First-principles data

We ran PBEsol+DMFT on a neutral missing copper atom (4-fold site) in cubic Cu₅ZnO₈ (F-43m) (supercell of 28 atoms) and found that its max. long-lived d moment (PM state) is 0.521 μ_B and its largest instantaneous d-shell magnetic moment is 1.069 μ_B. When arsenic at the tantalum position in LiNbO3-type LiTaO₃ (on 1 of 8 sublattice sites) is calculated with HSE06 hybrid DFT (remark: doubtful: it includes the strain energy of another functional's geometry), the substitution energy E_sub is 6.87 eV. We ran r2SCAN meta-GGA on the tetragonal Sr₄Mg₃ (101) surface (I4/mmm) (thickness t = 8.1 Å) and found that its specific surface energy is 0.52 J/m². We ran LDA (VWN) on monoclinic Ni₅As (C2/m) and found that its density of electronic states g(E) within roughly 0.4 eV on either side of the Fermi level is 1.291 states/eV per atom. We ran LAK on hexagonal ScTiSnN (P6₃mc) and found that its density of electronic states g(E) within roughly 0.4 eV on either side of the Fermi level is 0.462 states/eV per atom. We ran DFT (PBEsol) on ZrMoSi (Fmmm) and found that its density of electronic states g(E) within roughly 0.4 eV on either side of the Fermi level is 0.585 states/eV per atom. When the tetragonal Ti₄SiBi₂ (101) surface (I4/mcm) (thickness t = 4.4 Å) is calculated with HSEsol (remark: doubtful: it includes the strain energy of another functional's geometry), the specific surface energy is 1.49 J/m². We ran DFT (PBEsol) on the monoclinic HfSnSe₂Te₂ (010) surface (C2/m) (thickness t = 7.7 Å) and found that its EA is 5.15 eV. When carbon at the germanium position (next to 2 Ge and 2 Sn) in monoclinic Sn₅Ge₅Si₂ (Pm) (on 1 of 10 sublattice sites) is calculated with r2SCAN+SOC (remark: doubtful: it includes the strain energy of another functional's geometry), the substitution energy E_sub is 3.30 eV. When CsRbMgFeH6 (P3m1) is calculated with DFT-LDA (remark: doubtful), the direction-averaged hole mass mh (harmonic mean) is 8.557 mₑ. When silicon at the arsenic position (next to 1 Al and 3 Ga) in monoclinic ordered Ga₀.₆Al₀.₄As₀.₆Sb₀.₄ (Cm) (on 1 of 9 sublattice sites) is calculated with DFT (PBEsol), the theoretical maximum bandgap in the neighbourhood of the Fermi energy is 0.703 eV and the theoretical HOMO-LUMO gap is 0.000 eV. We ran PET-OMat-S (machine-learned potential) on the (10-10) surface of MgCuP (P-62m) (16.3 Å film) and found that its specific surface energy is 1.00 J/m². We ran SG4 on the tetragonal CaMgCu (100) surface (P4/nmm) (thickness t = 4.2 Å) and found that its E_vac − EF is 2.68 eV. When the (101) surface of La6Sn3O2 (I4/mmm) (4.8 Å film) is calculated with r2SCAN meta-GGA, the E_vac − EF is 2.35 eV. When manganese at the ruthenium position in tetragonal Ta₂W₂Ru (I4/mmm) (on 1 of 5 sublattice sites) is calculated with HSE06 hybrid DFT (remark: doubtful: a missing or small moment may come from starting with too little spin, or none), the substitution energy E_sub is 1.75 eV. When iron at the manganese position (site 1 of 2) in hexagonal Mn₄AuC₂As (P-6m2) (on 1 of 16 sublattice sites) is calculated with HSE06 hybrid DFT, the density of electronic states g(E) within roughly 0.4 eV on either side of the Fermi level is 0.346 states/eV per atom, the spin polarisation near the Fermi level is -14.53 %, the net spin magnetic moment per cell is 46.33 μ_B and the highest spin moment of any atom is 3.182 μ_B. When the (11-20) surface of Cd4ZnSSe4 (R3m) (8.4 Å film) is calculated with PET-MAD-S 1.6 (machine-learned potential), the specific surface energy is 0.36 J/m². We ran PET-OMAD-S (machine-learned potential) on the tetragonal WRhPt (110) surface (I4mm) (thickness t = 9.7 Å) and found that its specific surface energy is 2.81 J/m². When a neutral missing tin atom in monoclinic ordered Sn₀.₅Si₁.₅GeC (C2) (32-atom supercell, referenced to the pure elements) is calculated with r2SCAN+D3(BJ)+SOC (remark: doubtful: it includes the strain energy of another functional's geometry), the ΔEf is 2.38 eV. When the rhombohedral SrNi₂Ge (10-10) surface (R-3m) (thickness t = 9.4 Å) is calculated with DFT (PBEsol), the specific surface energy is 1.54 J/m². We ran vdW-DF2 on the orthorhombic TaRhP (001) surface (Pnma) (thickness t = 14.3 Å) and found that its density of electronic states g(E) within roughly 0.2 eV on either side of the Fermi level is 0.708 states/eV per atom. When the tetragonal SrInAlTe₄ (100) surface (P4/nbm) (thickness t = 8.2 Å) is calculated with DFT (PBEsol), the theoretical VBM–CBM gap is 1.44 eV. We ran HSE06 hybrid DFT on a neutral C interstitial in Ta7WC4 (Pm) (24-atom cell, from the pure elements) (remark: doubtful: it includes the strain energy of another functional's geometry) and found that its ΔEf is 0.04 eV. We ran r2SCAN meta-GGA on a neutral missing phosphorus atom in hexagonal YNiP (P6₃/mmc) (supercell of 36 atoms) and found that its density of electronic states g(E) within roughly 0.4 eV on either side of the Fermi level is 0.448 states/eV per atom.